First-principles data

compound & system & functional & remark & ¹⁷O QCC (C_Q) [MHz] \\
\hline
amorphous InGaZnO4 of low density (4.75 g/cm³) & O atom (bonded to 1 Ga and 2 Zn at 1.80 to 2.01 Å), defect-free, quenched sample 6 & HSE06 on r2SCAN geometries & such values missed their lab check; a learned potential made the glass & 4.08 \\